DFT results

formula & space group & system & theory & remark & result & observed \\
\hline
FeCo3 & Pmmm & +1% uniaxial strain along [010] & EAM (force field) & - & mean atomic volume 11.2 A^3/atom & - \\
willemite-II Si3N4 & I-43d & - & AM05 & - & formation energy from the elements -1.06 eV per atom & Si3N4 (phase not stated): formation enthalpy -787.8 kJ/mol (298.15 K) \\
S2Ta & - & 2D slab & DFT-LDA & - & density of states within about 0.2 eV of the Fermi energy 0.491 states/eV per atom & - \\
tetragonal BiO3Ru & No. 99 & at 20 GPa & rev-vdW-DF2 & - & mean atomic volume 11.5 A^3/atom & - \\
rhombohedral ordered PbS0.5Se0.5 & No. 166 & - & MACE-MPA-0 (machine-learned potential) & - & mean atomic volume 28.7 A^3/atom & - \\
YScInN3 & P3m1 & +2.4% shear strain between [11-20] and [0001] & DFT (PBE) & without LO-TO splitting & highest phonon wavenumber at q = 0 (without LO–TO splitting) 574 cm⁻¹ & - \\
tetragonal HgMn2Te3 & No. 119 & spins alternating (110) planes & DFT (PBEsol) & - & mean atomic volume 30.6 A^3/atom & - \\
cubic Cd2O6SiTi & No. 225 & - & MACE-MPA-0+D3(BJ) (machine-learned potential) & - & VRH shear modulus G 98.40 GPa; polycrystalline Young's modulus (Hill) 254.4 GPa; elastic stiffness constant C11 313.9 GPa; elastic stiffness constant C12 149.9 GPa; elastic stiffness constant C44 111.1 GPa; ν_VRH 0.293 & - \\
rhombohedral BiLi4O12TaV2 & No. 146 & +0.8% biaxial strain in the (0001) plane & MACE-MPA-0 (machine-learned potential) & - & strain energy 0.820 meV atom⁻¹; mean in-plane normal stress in the tension-positive convention 1.529 GPa & - \\
monoclinic KLaMnO3 & No. 12 & - & PBE+U & - & formation energy from the elements -2.56 eV per atom & - \\
CdI2 & - & sheet, +2.25% biaxial strain in its plane & DFT (PBE) & - & conduction band minimum below the vacuum level 4.01 eV & - \\
S2Se4Sn3 & - & 2D slab & optB88-vdW & doubtful & conduction band minimum below the vacuum level 5.42 eV & - \\
cubic Cs2NbO6Ta & No. 225 & - & MACE-MPA-0 (machine-learned potential) & - & VRH shear modulus G 106.4 GPa; polycrystalline Young's modulus (Hill) 263.1 GPa; elastic stiffness constant C11 310.5 GPa; elastic stiffness constant C12 94.12 GPa; elastic stiffness constant C44 105.3 GPa; ν_VRH 0.236 & - \\
cubic H2Zr & - & - & r2SCAN meta-GGA & doubtful: the average over energy may be far from the value at the Fermi level itself, and can even change the other way & density of states within about 0.2 eV of the Fermi energy 0.444 states/eV per atom & - \\
Sb2Se2Te & R-3m & +3% biaxial strain in the (0001) plane & PET-OMAD-S+D3(BJ) (machine-learned potential) & - & lowest optical phonon frequency at Γ (imaginary shown as negative) 61.49 cm⁻¹ & - \\
orthorhombic B2CoFe & No. 31 & +3% biaxial strain in the (001) plane & PET-OMat-S (machine-learned potential) & - & mean atomic volume 8.2 A^3/atom & - \\
tetragonal O4TiV & No. 109 & +1.5% biaxial strain in the (001) plane & DFT (PBEsol) & - & lattice parameter a 6.540 Å; c 5.740 Å; density ρ 4.404 g cm⁻³; mean nearest-neighbour (NN) spacing 1.858 Å; minimum distance from O to its nearest neighbors 1.845 Å; first-shell O bond distance (max.) 2.051 Å & - \\
tetragonal MgO2Sn & No. 99 & - & DFT (PBE) & doubtful: it includes the strain energy of another functional's geometry & formation energy from the elements -1.73 eV per atom & - \\
L12 Fe3Pt & - & -1.2% biaxial strain in the (001) plane & DFT (PBEsol) & - & density ρ 12.07 g cm⁻³; mean nearest-neighbour (NN) spacing 2.576 Å; minimum distance from Fe to its nearest neighbors 2.576 Å; first-shell Fe bond distance (max.) 2.617 Å; out-of-plane strain normal to (001) 1.935 % & - \\
rhombohedral ordered Ge0.9Si0.1 & No. 160 & - & Tersoff (force field) & - & elastic stiffness constant C44 53.15 GPa; ν_VRH 0.202; HV (empirical estimate) 8.731 GPa; polycrystalline longitudinal sound velocity 5.529 km/s; vt (polycrystal) 3.378 km/s; Debye temperature derived from elastic moduli 394.3 K & - \\
tetragonal Ba3O9SnTi2 & No. 123 & - & DFT (PBEsol) & doubtful & reciprocal of the direction-averaged inverse hole effective mass 1.337 m_e & - \\
tetragonal CoRuSi2 & No. 123 & - & optB88-vdW & - & density of states within about 0.2 eV of the Fermi energy 0.423 states/eV per atom; Fermi-surface average of vF 4.209 10⁵ m/s & - \\
tetragonal AlC2ScZn & No. 115 & at 4.5 GPa & DFT (PBEsol) & - & calculated electronic band gap 0.47 eV & - \\
Sn3GeO8 & P2 & +1% uniaxial strain along [010] & rigid-ion Morse (force field) & - & mean atomic volume 11.2 A^3/atom & - \\